{"compound": "orthorhombic Pca2₁ ZrO2", "system": "(101) thin film under +3% biaxial strain", "method": "r2SCAN+rVV10", "mean polar displacement of the anions from their fluorite sites [Å]": 0.239, "mean in-plane stress (positive if tensile) [GPa]": 8.9}